Computed values

formula & symmetry & case & functional & remark & result \\
\hline
Sc$_{4}$RhNi$_{2}$ & R-3m, #166 & - & SevenNet-l3i5 (machine-learned potential) & - & formation enthalpy -0.57 eV per atom \\
Si$_{4}$C$_{3}$Ge & Pmn2$_{1}$, #31 & neutral vacant silicon site (Va$_{\mathrm{Si}}$) (next to 3 C and 1 Ge), 32-atom cell & r2SCAN & - & mean radial displacement of the defect's first coordination shell (positive outward) -0.441 Å; maximum atomic displacement in the host lattice 1.818 Å \\
KCuH$_{2}$ & C2/m, #12 & - & HSE06 & - & theoretical widest band gap in the vicinity of the Fermi level 2.227 eV; theoretical energy of the lowest unoccupied state relative to the highest occupied state 2.227 eV \\
CoPtGe4 & R-3m & (11-20) surface, 6.1 Å film & PBEsol & - & surface formation energy 1.13 J/m² \\
CaIrGa$_{3}$ & I4mm, #107 & (100)-oriented surface, 8.4 Å film & r2SCAN & - & average distance from each atom to its closest neighbor 2.580 Å; geometric slab thickness excluding atomic radii 7.261 Å; min. internuclear distance 2.377 Å \\
AlBNP & Pmc2$_{1}$, #26 & neutral vacant aluminum site (Va$_{\mathrm{Al}}$), 64-atom cell & r2SCAN+D3(BJ)-ATM & doubtful: the cell isn't fully relaxed & total spin moment per cell 1.339 Bohr magnetons; largest local magnetic moment (spin contribution) 0.277 Bohr magnetons \\
BaMn$_{3}$As$_{3}$ & P6$_{3}$/m, #176 & (0001)-oriented surface, 6.1 Å film & PBEsol & - & EA 3.84 eV \\
TaRh$_{2}$ & I4$_{1}$/amd, #141 & (001)-oriented surface, 6.0 Å film & r2SCAN & - & average DOS within approximately ±0.2 eV of the Fermi level 0.536 states/eV per atom \\
InAl5As5Sb & Pm & Se substituting for As (site 2 of 5), 1 in 20 & PBEsol+D3(BJ) & doubtful: it includes the strain energy of another functional's geometry & substitution energy 0.29 eV \\
MnGaB & Cmmm & (110) surface, 8.3 Å film & PBEsol & - & WF 4.62 eV \\
InGa4Al & C2/m & - & r2SCAN & doubtful & average DOS within approximately ±0.2 eV of the Fermi level 0.367 states/eV per atom \\
CaMg$_{2}$La & Fm-3m, #225 & neutral magnesium antisite on the calcium site (Mg$_{\mathrm{Ca}}$), 32-atom cell & HSE06 & - & average DOS within approximately ±0.4 eV of the Fermi level 0.654 states/eV per atom \\
Sn$_{2}$ZrF$_{8}$ & C2/m, #12 & 2D form, 2 layers & r2SCAN+rVV10 & doubtful & conduction-band effective mass 2.25 m_0 \\
CrIr$_{5}$ & Amm2, #38 & - & rSCAN & - & average DOS within approximately ±0.4 eV of the Fermi level 0.894 states/eV per atom \\
Ga$_{4}$Al$_{4}$N$_{5}$As$_{3}$ & Cm, #8 & neutral vacant aluminum site (Va$_{\mathrm{Al}}$) (next to 2 N), 32-atom cell & r2SCAN & - & average DOS within approximately ±0.4 eV of the Fermi level 0.156 states/eV per atom \\
dicopper trioxide & Fdd2, #43 & (010)-oriented surface, 11.9 Å film & HISS & - & EA 6.53 eV \\
BaAlGaSe$_{4}$ & Ama2, #40 & - & r2SCAN & - & Debye temperature from elastic constants 212.2 K \\
ZrCrGe & P-62m, #189 & (10-10)-oriented surface, 17.5 Å film & WC & - & magnetic moment per atom 0.62 Bohr magnetons per atom \\
Cu$_{2}$HgGeS$_{3}$Te & Cm, #8 & (010)-oriented surface, 11.9 Å film & r2SCAN+SOC & - & EA 4.67 eV \\
Zr$_{2}$MoCu & Fm-3m, #225 & tungsten substitutional on molybdenum (W$_{\mathrm{Mo}}$), 1 in 8 & r2SCAN & - & average DOS within approximately ±0.4 eV of the Fermi level 0.691 states/eV per atom \\
InSb$_{5}$Se$_{4}$Te$_{5}$ & - & neutral indium antisite on the tellurium site (In$_{\mathrm{Te}}$) (site 3 of 5) in a sheet, 30-atom cell & HSE06 & - & theoretical widest band gap in the vicinity of the Fermi level 0.332 eV; theoretical energy of the lowest unoccupied state relative to the highest occupied state 0.000 eV \\
Zn$_{8}$AgSe$_{9}$ & P1, #1 & close pair & r2SCAN & - & closest separation of the Ag atom pair 3.952 Å \\
LaAg$_{2}$SnGe & I4mm, #107 & aluminum substitutional on germanium (Al$_{\mathrm{Ge}}$), 1 in 5 & PBEsol & - & substitution energy 0.11 eV \\
ThC & - & (001) film, about 8 Å thick, with Zr for the outermost Th & PBEsol+SOC & - & WF 4.13 eV \\
holmium orthovanadate & I4$_{1}$/amd, #141 & - & rev-vdW-DF2+U & - & largest local magnetic moment (spin contribution) 3.898 Bohr magnetons \\
La$_{6}$PSb$_{5}$ & C2/m, #12 & - & r2SCAN & - & a-axis lattice constant 7.941 Å; unit cell dimension b 13.74 Å; c 7.932 Å; density 5.996 g cm⁻³; average distance from each atom to its closest neighbor 3.174 Å; lattice angle β of the conventional cell 109.5 ° \\
IrPt & - & (001)-oriented film, about 8 Å thick, with Rh for the outermost Ir & LDA & - & average DOS within approximately ±0.2 eV of the Fermi level 1.372 states/eV per atom \\
Hg$_{4}$ZnSe$_{4}$Te & Imm2, #44 & (100)-oriented surface, 8.6 Å film & PBEsol+D3(BJ) & - & theoretical min. direct gap 0.890 eV \\
Cu$_{4}$PdO$_{8}$ & F-43m, #216 & - & MACE-MPA-0 (machine-learned potential) & - & average volume per atom 11.5 Å³ per atom \\
NbNiSn & F-43m, #216 & (110)-oriented surface, 6.3 Å film & optB86b-vdW & doubtful: it includes the strain energy of another functional's geometry & surface formation energy 1.70 J/m² \\
V$_{3}$B$_{2}$ & P4/mbm, #127 & tellurium substitutional on boron (Te$_{\mathrm{B}}$), 1 in 12 & OFR2 & - & average DOS within approximately ±0.4 eV of the Fermi level 0.415 states/eV per atom \\
wurtzite zinc telluride & P6$_{3}$mc, #186 & gold substitutional on zinc (Au$_{\mathrm{Zn}}$), 1 in 18 & r2SCAN & - & substitution energy 1.64 eV \\